Formula & Space group & System & Method & Remark & Result \\
\hline
MoNi₂Si₃ & Pmc2₁ & - & PBEsol & - & density of states N(E) averaged over approximately EF ± 0.4 eV 0.255 states/eV per atom \\
NbW3CN3 & Cm & - & PBEsol & - & density of states N(E) averaged over approximately EF ± 0.4 eV 0.354 states/eV per atom \\
Nb₂W₅C₂N₅ & P6̄m2 & Zr atom occupying a W lattice site (site 1 of 3), 6.67% Zr & PBEsol & - & density of states N(E) averaged over approximately EF ± 0.4 eV 0.288 states/eV per atom \\
ZrNi₅Zn₇ & C2 & neutral vacancy on the Zn sublattice (next to 5 Ni, 8 Zn and 1 Zr), 26-atom cell & PBEsol & - & density of states N(E) averaged over approximately EF ± 0.4 eV 0.593 states/eV per atom \\
TiAu4 & I4/m & - & BEEF-vdW & doubtful: the average over energy may be far from the value at the Fermi level itself, and can even change the other way & density of states N(E) averaged over approximately EF ± 0.4 eV 0.798 states/eV per atom \\
In₇Sn₂ & P3̄1m & - & HSE06 & doubtful & density of states N(E) averaged over approximately EF ± 0.4 eV 0.423 states/eV per atom \\
Ni2CuBi4 & P21/m & Ag substituting for Cu, 1 in 4 & HISS & - & density of states N(E) averaged over approximately EF ± 0.4 eV 0.267 states/eV per atom \\
TaTi2C2Si & P-3m1 & neutral B interstitial, 48-atom cell & LDA & - & density of states N(E) averaged over approximately EF ± 0.4 eV 0.324 states/eV per atom \\
ZrCu₇Al₅ & Cm & - & optB88-vdW & - & density of states N(E) averaged over approximately EF ± 0.4 eV 0.296 states/eV per atom \\
SnSi₅C₄Ge₂ & Pm & - & HSE06 & - & density of states N(E) averaged over approximately EF ± 0.4 eV 0.132 states/eV per atom \\
TaMo₃Ge₇Si & Pm & - & r2SCAN & - & density of states N(E) averaged over approximately EF ± 0.4 eV 0.224 states/eV per atom \\
Mg₄PbP₂As₂ & P4/mmm & Ge atom occupying an As lattice site (4-fold site), 1 in 8 & r2SCAN+rVV10 & - & density of states N(E) averaged over approximately EF ± 0.4 eV 0.424 states/eV per atom \\
Ta3WMo4Ru4Pt4 & Immm & - & PBEsol & - & density of states N(E) averaged over approximately EF ± 0.4 eV 0.708 states/eV per atom; Hill shear modulus 150.9 GPa; E_VRH 387.0 GPa; highest zone-center phonon frequency of the computed cell 242.6 cm^-1; mixing energy relative to WMoRuPt and TaMoRuPt in the Pmmm structure -4.059 meV atom⁻¹; Hill-averaged Poisson ratio 0.282 \\
CsMnAs & P4/nmm & - & LDA & doubtful: this method may have relaxed the cell to another structure than the given one & density of states N(E) averaged over approximately EF ± 0.4 eV 0.548 states/eV per atom \\
NiAu₂Ga₂ & P3m1 & - & HSE06 & - & density of states N(E) averaged over approximately EF ± 0.4 eV 0.318 states/eV per atom \\
ordered Hf₀.₅Ti₁.₅Ga & Pmc2₁ & neutral native Ti interstitial, 24-atom cell & r2SCAN & - & density of states N(E) averaged over approximately EF ± 0.4 eV 0.968 states/eV per atom \\